Task: estimate the r²SCAN result for MoCu3 in No. 194 (at the lattice parameters of MoIr3).
Answer: average nearest-neighbor distance 2.707 angstrom and mean bond length between the Cu site and its 12 nearest neighbours 2.730 angstrom

Q: What does r²SCAN give for Hf2V2W3 in R-3m (on the lattice of Ti2V2W3)?
A: The average nearest-neighbor distance is 2.609 angstrom and the mean bond length between the Hf site and its 14 nearest neighbours is 2.893 angstrom.

Task: estimate the r²SCAN result for RhCu5 in Cmmm (+3.6% shear strain between [100] and [001]).
Answer: average nearest-neighbor distance 2.513 angstrom, shortest Rh–X distance (X in the first shell) 2.543 angstrom and maximum first-shell bond length around rhodium 2.636 angstrom

Q: What does r²SCAN give for Pd3Au in No. 139 (-2.25% biaxial strain in (100), no Poisson relaxation)?
A: The average nearest-neighbor distance is 2.737 angstrom, the shortest Au–X distance (X in the first shell) is 2.742 angstrom and the maximum first-shell bond length around gold is 2.771 angstrom.

Task: estimate the HSE06 result for orthorhombic indium vanadate (applied [010]–[001] shear of +2.25%).
Answer: average nearest-neighbor distance 1.766 angstrom, shortest O–X distance (X in the first shell) 1.642 angstrom and maximum first-shell bond length around oxygen 1.766 angstrom

Task: estimate the r²SCAN result for ScIn2N3 in No. 156 (+2% biaxial strain in (0001), no Poisson relaxation).
Answer: average nearest-neighbor distance 2.155 angstrom, shortest In–X distance (X in the first shell) 2.181 angstrom and maximum first-shell bond length around indium 2.200 angstrom

Q: What does r²SCAN give for TiNbAs in No. 129 (at the lattice parameters of ScNbAs)?
A: The average nearest-neighbor distance is 2.701 angstrom and the mean bond length between the Ti site and its 5 nearest neighbours is 2.765 angstrom.

Q: What does r²SCAN give for MnPt8 in No. 139 (applied [100]–[001] shear of +2.25%)?
A: The average nearest-neighbor distance is 2.732 angstrom, the shortest Pt–X distance (X in the first shell) is 2.723 angstrom and the maximum first-shell bond length around platinum is 2.854 angstrom.

Q: What does r²SCAN give for GaN (gallium nitride) (applied [0001]–[1-100] shear of +1.5%)?
A: The average nearest-neighbor distance is 1.947 angstrom, the shortest Ga–X distance (X in the first shell) is 1.946 angstrom and the maximum first-shell bond length around gallium is 1.956 angstrom.

Q: What does r²SCAN give for ZrWN in P31m (on the lattice of TiWN)?
A: The average nearest-neighbor distance is 2.056 angstrom and the mean bond length between the Zr site and its 3 nearest neighbours is 2.151 angstrom.

Task: estimate the r²SCAN result for Ru3Cu2Ag in P3m1 (on the lattice of Ru3Ir2Ag).
Answer: average nearest-neighbor distance 2.652 angstrom and mean bond length between the Cu site and its 12 nearest neighbours 2.719 angstrom

Q: What does r2SCAN+D3(BJ) give for PoTeSe4 in No. 10 (applied [100]–[010] shear of +1.8%)?
A: The average nearest-neighbor distance is 2.828 angstrom, the shortest Po–X distance (X in the first shell) is 2.869 angstrom and the maximum first-shell bond length around polonium is 2.883 angstrom.

Q: What does r²SCAN give for CuAg in No. 187 (at the lattice parameters of PtAg)?
A: The average nearest-neighbor distance is 2.788 angstrom and the mean bond length between the Cu site and its 12 nearest neighbours is 2.836 angstrom.

Task: estimate the r²SCAN result for LaPd2Al in Pmmn (on the lattice of SrPd2Al).
Answer: average nearest-neighbor distance 2.715 angstrom and mean bond length between the La site and its 14 nearest neighbours 3.423 angstrom

Task: estimate the r²SCAN result for LaOsSi3 in No. 107 (-3% biaxial strain in (001), no Poisson relaxation).
Answer: average nearest-neighbor distance 2.490 angstrom, shortest Os–X distance (X in the first shell) 2.350 angstrom and maximum first-shell bond length around osmium 2.354 angstrom

Q: What does r²SCAN give for beta-zirconium monosilicide in No. 63 (+3% biaxial strain in (010), no Poisson relaxation)?
A: The average nearest-neighbor distance is 2.627 angstrom, the shortest Si–X distance (X in the first shell) is 2.487 angstrom and the maximum first-shell bond length around silicon is 2.939 angstrom.